Computed values

## V4Co3Ru in Im-3m, #229
PET-OMat-S (machine-learned potential) results
formation energy per atom: -0.11 eV/atom

## ordered Hf0.5Ti0.5Al2 in F-43m, #216, substitutional Zn on the Al site (Zn_Al), 1 in 32
PBEsol results
substitutional energy: -0.20 eV

## 6R-calcium disilicide, neutral Si-site vacancy (V_Si) (site 1 of 2), 24-atom cell
r2SCAN results
average outward breathing displacement of the defect's nearest neighbours: -0.352 Å
largest host-atom relaxation distance: 0.399 Å

## MgY3N in Pm-3m, #221, neutral Y self-interstitial (Y_i), 40-atom cell, from the pure elements
PBEsol results
energy of formation: 4.00 eV

## CsK2YbP2O8 in P-3m1, N substituting for O (site 1 of 2), 1 in 16
PBEsol results
remark: 4f levels left out; 4f moments left out
theoretical largest energy gap near the Fermi level: 3.775 eV
theoretical occupied-unoccupied gap: 0.000 eV

## YTi2Ir2, (100)-oriented film, about 8 Å thick (on the ordered crystal's own axes), with Pt for the outermost Ir
HSE06 results
net magnetization: 0.38 μB/atom

## Nb2Mo2O11 in R-3m, #166, nanosheet, 2 layers
mTASK results
theoretical minimum direct band gap: 3.379 eV

## Au5Cu3 in P4/mmm, #123, (1 1 0) surface, 8.0 Å film
AM05 results
remark: doubtful
average DOS within approximately ±0.2 eV of the Fermi level: 0.322 states/eV per atom

## CrIr3 in Pmmn, #59, neutral Ir-site vacancy (V_Ir) (site 2 of 2), 32-atom cell
HSE03 results
average DOS within approximately ±0.4 eV of the Fermi level: 0.707 states/eV per atom

## Zr3CuAl3Ge2 in P-62m, #189, substitutional Ga on the Ge site (Ga_Ge), 1 in 6
r2SCAN results
average DOS within approximately ±0.4 eV of the Fermi level: 0.338 states/eV per atom

## In2GaP2Sb in I-4m2, #119, (1 0 0) surface, 10.5 Å film
HSE06 results
ionization energy: 4.90 eV

## YPt2Sn, (10-10)-oriented film, about 12 Å thick, with Ni for the outermost Pt
HISS results
average DOS within approximately ±0.2 eV of the Fermi level: 0.277 states/eV per atom